Calculated properties

nickel molybdenum antimonide (NiMoSb$_{2}$) (space group P6$_{3}$/mmc, #194) by DFT-PBEsol => lowest ω$_{opt}$(Γ) (< 0 if imaginary) 91.32 cm^-1